{"compound": "the reaction Ru(CH2CHCHCH2)(PhEt)* → Ru(cyclo[C(CHCH3)CHCHCHCHCH])(CH2CHCHCH2)* + H* on Ru(10-11)", "system": "PhEt: ethylbenzene", "method": "rev-vdW-DF2", "remark": "this method missed its lab check; the barrier may be far too high, as the path may not begin at the reactant's lowest pose", "barrier height from the adsorbed reactant to the transition state [eV]": 0.80, "transition-state level on the energy profile, with the gas-phase reactant as zero [eV]": -4.24}
{"compound": "bond scission of adsorbed CHCHCHCHCHCHO that gives CHCHCHCHCHCO* and H* on rhodium (111)", "method": "rev-vdW-DF2", "remark": "not checked against measurements", "reaction energy with each species adsorbed separately [eV]": -0.35}
{"compound": "non-crystalline In–Ga–Zn oxide with [In]:[Ga]:[Zn] = 1:2:1", "system": "O atom (neighbours Zn at 1.91 Å (which has 4 O), Ga at 1.94 Å (4 O), Zn at 2.14 Å (5 O), In at 2.15 Å (6 O); 3.27 Å from the defect) at an O vacancy holding two H (charge +1; as H2; the missing O was bonded to 1 In, 1 Ga and 1 Zn; nearest metals Ga at 2.0 Å, Zn at 2.0 Å, In at 2.9 Å, Ga at 3.1 Å and Ga at 3.2 Å)", "method": "HSE06 on r2SCAN geometries", "remark": "a learned potential made the glass; this form is never the stable one in HSE06", "s-orbital spin population in the atom's PAW sphere [electrons]": 0.003, "on-site p spin magnetisation within the PAW radius [electrons]": 0.037}
{"compound": "a 3-layer stack of MoSe2 in AbA BcB CaC stacking", "system": "sites lettered from the bottom, anions in capitals, doped by two symmetric gates, carriers at 300 K, atoms held fixed", "method": "rev-vdW-DF2 with spin-orbit coupling", "remark": "not checked against measurements", "fraction of free carriers localised on layer 1 from the bottom at an electron concentration of 1×10¹³ cm⁻²": 0.37, "fraction of free carriers localised on layer 2 from the bottom at an electron concentration of 1×10¹³ cm⁻²": 0.44, "fraction of free carriers localised on layer 3 from the bottom at an electron concentration of 1×10¹³ cm⁻²": 0.18, "fraction of free carriers localised on layer 1 from the bottom at an electron concentration of 3×10¹³ cm⁻²": 0.37, "fraction of free carriers localised on layer 2 from the bottom at an electron concentration of 3×10¹³ cm⁻²": 0.41, "fraction of free carriers localised on layer 3 from the bottom at an electron concentration of 3×10¹³ cm⁻²": 0.22}
{"compound": "interstitially incorporated O2 molecule in amorphous-phase InGaZnO4", "system": "site by a void, relaxed structure for q = 0: triplet O2, r(O–Zn) = 2.25 Å at one end, no O–metal bond at the other", "method": "DFT (r2SCAN)", "remark": "a learned potential made the glass; not checked against measurements, and a related check on crystals missed; one site in one model", "(0/2-) charge transition level below the CBM [eV]": 0.35, "(0/-) charge transition level below the CBM [eV]": 0.54, "(-/2-) charge transition level below the CBM [eV]": 0.16}
{"compound": "reaction Ir(EtCp)(cod)* → Ir(cyclo[C(CHCH3)CHCHCHCH])(cod)* + H* on Ir(111) precovered with 1.2 (EtCp) per nm²", "system": "1.61 nm² cell, cod: 1,5-cyclooctadiene", "method": "harmonic transition-state theory on rev-vdW-DF2", "remark": "this method missed its lab check on clean surfaces' barriers; the barrier may be too high, as the path starts above the reactants' lowest state; any barrier to entering the layer is left out; may be too fast, as any rise to the separated fragments isn't counted", "log10(reaction probability per collision from the gas) at 300 °C, site blocking by the layer ignored": -1.2}
{"compound": "alpha-Al2O3", "space_group": "R-3c", "system": "interstitial C, charge +1, spin 1/2, about C1 symmetry, nucleus: O with 1 C at 1.45 Å and 3 Al at 1.94 to 2.08 Å, 1.45 Å from the atom with the most spin", "method": "r2SCAN on HSE06 geometries", "remark": "this charge is never the stable one; in a test radical the isotropic part was over 25% off the all-electron value", "¹⁷O A_iso [MHz]": -17.2, "anisotropic part b of the ¹⁷O hyperfine interaction (A∥ = a_iso + 2b) [MHz]": -8.58}
{"compound": "fragmentation of adsorbed SiCl2SiCl3 into SiCl3 and SiCl2 adspecies on Si-terminated TiSi2(111), Strukturbericht C54", "method": "harmonic transition-state theory on RPBE//rev-vdW-DF2", "log10(kf/s⁻¹) at 200 °C": 6.2, "log10(kf/s⁻¹) at 300 °C": 7.3, "log10(kf/s⁻¹) at 400 °C": 8.1, "log10 of the backward rate constant in site⁻¹ s⁻¹ at 300 °C and unit coverages": 5.4}
{"compound": "thermal CoSi ALD with [Co(acac)2] as the precursor followed by SiCl4 and then H2 as co-reactants on the mixed Co–Si termination of CoSi(100)", "system": "doses: 10 Pa for 2 s then 100 Pa for 10 s then 100 Pa for 10 s, with 5 s purges, acac: acetylacetonate", "method": "a mean-field microkinetic model on rev-vdW-DF2 (worse than guessing on published processes)", "remark": "this model missed its lab check; growth from the precursor alone may be false; the model has no sink for the precursor's carbon, so any that stays limits growth; some by-products' volatility is assumed; no growth of CoSi, with solid SiC favoured; that may be false, as this functional puts deposition too far uphill; not yet steady", "net growth per cycle (GPC) of Co at 200 °C [atoms/nm²]": 0.00, "net growth per cycle (GPC) of Si at 200 °C [atoms/nm²]": 0.00}
{"compound": "Co-doped polar orthorhombic Hf0.5Zr0.5O2 (Pca2₁) with Co on 9.38% of cation sites and charge-compensating vacancies on 4.69% of O sites", "system": "unstressed, disorder represented by a single Zr15Hf14Co3O61 quasirandom cell", "method": "r2SCAN+rVV10", "remark": "not checked against measurements", "bulk modulus K (VRH) [GPa]": 198, "modulus of rigidity (Hill average) [GPa]": 83}
{"compound": "reaction B2* → 2 B* on Ru/Si-terminated CsCl-type RuSi(110)", "method": "optB88-vdW//rev-vdW-DF2", "remark": "not checked against measurements", "reaction energy with each species adsorbed separately [eV]": 0.35}
{"compound": "isolated neutral Kr–Mo diatomic system", "system": "lowest state found, referenced to the free atoms", "method": "scalar-relativistic PBE0", "remark": "not checked against measurements", "pair potential V(r) at r = 0.7 Å [eV]": 737.1, "pair potential V(r) at r = 0.8 Å [eV]": 464.4, "pair potential V(r) at r = 0.9 Å [eV]": 300.0, "pair potential V(r) at r = 1 Å [eV]": 195.6, "pair potential V(r) at r = 1.1 Å [eV]": 129.0, "pair potential V(r) at r = 1.2 Å [eV]": 85.80}
{"compound": "nickel (111) surface with adsorbed CH3", "system": "in-plane cell area 0.85 nm²", "method": "rev-vdW-DF2", "Φ at 1.2 adsorbates per nm² [eV]": 4.89, "mean Bader charge per adsorbate at 1.2 per nm² [e]": -0.28, "Φ at 3.5 adsorbates per nm² [eV]": 4.18, "mean Bader charge per adsorbate at 3.5 per nm² [e]": -0.31, "Φ at 4.7 adsorbates per nm² [eV]": 3.90, "mean Bader charge per adsorbate at 4.7 per nm² [e]": -0.32}
{"compound": "wurtzite aluminum nitride", "system": "Hf atom occupying an Al lattice site adjacent to an O atom occupying a N lattice site, lowest-energy configuration for each charge state", "method": "hybrid DFT (HSE06)", "remark": "not checked against measurements", "P_min (q = 0), lowest principal value of the elastic dipole tensor Pij (P > 0 for expansion) [eV]": 8.7, "P2 (q = 0), elastic dipole tensor eigenvalue with P1 ≤ P2 ≤ P3 (positive for expansion) [eV]": 15.5, "P1 in the 0 charge state (elastic dipole principal values ordered P1 ≥ P2 ≥ P3, positive for dilatation of the crystal) [eV]": 23.3}
{"compound": "non-crystalline In–Ga–Zn oxide with [In]:[Ga]:[Zn] = 3:1:1", "system": "Zn atom (neighbours O at 1.96, 1.99, 2.01 and 2.38 Å; H at 1.66 Å; nearest metal Ga at 2.94 Å; 1.66 Å from the defect) at an O vacancy holding one H (charge -1; as H on metal; the missing O was bonded to 2 In and 2 Zn; nearest metals Zn at 2.0 Å, In at 2.3 Å, In at 2.4 Å, Ga at 2.5 Å and Zn at 2.6 Å)", "method": "HSE06 ΔSCF on r2SCAN geometries", "remark": "not checked against measurements; a learned potential made the glass; it may ionize in a larger cell; metals trap two of the electrons, and in HSE06 such forms are almost never as stable as charge +1; without the cell's charged background, about 0.2 eV higher per unit of positive charge", "Zn 2p core-level binding energy shift relative to the Zn average in the defect-free film [eV]": -0.08}
{"compound": "non-crystalline In–Ga–Zn oxide with [In]:[Ga]:[Zn] = 2:3:1", "system": "Ga atom (bonded to 5 O; to 4 O without the defect; 3.61 Å from the defect) at interstitial H (charge +1; as a hydroxyl; nearest metals Ga at 2.4 Å, Ga at 2.5 Å, Ga at 2.8 Å, Ga at 2.8 Å and In at 3.2 Å)", "method": "HSE06 on r2SCAN geometries", "remark": "such values missed their lab check; a learned potential made the glass", "C_Q (e²qQ/h) of ⁷¹Ga [MHz]": -24.4}
{"compound": "non-crystalline In–Ga–Zn oxide with [In]:[Ga]:[Zn] = 1:1:4", "system": "O atom (bonded to 1 In and 3 Zn; 2.86 Å from the defect) at interstitial H (charge -1; as H on metal; nearest metals Zn at 1.7 Å, Zn at 1.8 Å, Zn at 2.2 Å, Zn at 2.7 Å and Zn at 2.9 Å)", "method": "LAK on r2SCAN geometries", "remark": "such values missed their lab check; a learned potential made the glass; usually not the lowest form at this charge", "¹⁷O QCC (C_Q) [MHz]": -3.22}
{"compound": "non-crystalline In–Ga–Zn oxide with [In]:[Ga]:[Zn] = 3:2:1", "system": "O atom (bonded to 1 In and 2 Ga; 3.38 Å from the defect) at interstitial H (charge +1; as a hydroxyl; nearest metals In at 2.6 Å, Ga at 2.6 Å, In at 2.8 Å, In at 3.1 Å and In at 3.1 Å)", "method": "HSE06 on r2SCAN geometries", "remark": "such values missed their lab check; a learned potential made the glass; includes a lasting rearrangement of the glass", "¹⁷O QCC (C_Q) [MHz]": 6.27}
{"compound": "Si40C44H60 model of a-SiC:H at 42 at% H", "system": "reaction Si-C + H2 → Si-H + H-C of one molecule with one Si-C bond, lowest identified by screening such bonds", "method": "r2SCAN on r2SCAN+rVV10 geometries", "remark": "barely checked against measurements; the glass is a bond-switching model; probably about 0.2 eV too low, to judge by coupled cluster on molecules", "barrier height ΔE‡ relative to the infinitely separated molecule and glass [eV]": 1.99}
{"compound": "one Ar atom on free-standing graphene with a six-atom hole (one ring)", "system": "at the transition state for permeation", "method": "r2SCAN+rVV10", "distortion energy of the sheet [eV]": 0.02, "M_tot (spin) [μB]": 0.00, "size of the largest atomic moment that opposes the main one (in its PAW sphere) [μB]": 0.60, "size of the largest atomic moment (in its PAW sphere) [μB]": 0.60}
{"compound": "atomic Si adsorbed on Mo(110) precovered with 10.7 Si per nm²", "system": "1.12 nm² cell", "method": "rev-vdW-DF2", "remark": "an adsorbed state may be short-lived", "shortest silicon-silicon bond from adsorbate to surface [Å]": 2.45, "minimum bond length from adsorbed-species silicon to surface molybdenum [Å]": 2.69}
{"compound": "bare Cu(111) surface", "system": "ordered monolayer of the alcohol C18H38O (R-OH → RO* + ½ H2, R = octadecyl), 5.21 molecules per square nanometre, with 2 in the computational cell", "method": "BEEF-vdW on rev-vdW-DF2 geometries", "remark": "not checked against measurements", "energy change per molecule on reaction of the gas with the uncoated surface (negative if energy is released) [eV]": -0.74, "φ (uncoated substrate) [eV]": 4.99}
{"compound": "Mn6 cluster adsorbed on the bare (100) surface of distorted cubic TaN", "system": "not reacted with the substrate", "method": "DFT-PBEsol", "remark": "the same calculation in r2SCAN+rVV10 missed its lab check; a larger cell may hold a lower, longer shape; rests on an intact structure that is metastable against reacting with the surface; a soft, vacancy-free slab, unlike the real crystal", "energy of the heaped or upright form less the flat-lying form [eV]": -0.35}
{"compound": "gaseous BCl3(OH2)", "method": "PBE0-D3(BJ)", "permanent electric dipole moment [D]": 4.60, "HOMO energy level [eV]": -8.36, "computed ΔE_HOMO-LUMO [eV]": 7.25, "zero-point vibrational energy [kJ mol⁻¹]": 88.1, "standard absolute molar entropy, 298 K [J/(mol K)]": 347, "ω of the strongest IR band (harmonic) [cm⁻¹]": 891}